Calculated properties

formula; case; functional; remark; vertical valence-band-to-defect transition energy, initial charge +1 [eV]
anatase titanium dioxide; Sc on the Ti site, total magnetic moment 0 μB for q = +1 and 1 μB for q = 0; HISS; "the same atoms are lower as another defect; the spin is unsure; may be a broken-symmetry spin state; the host also self-traps holes; such values missed their lab check"; 2.92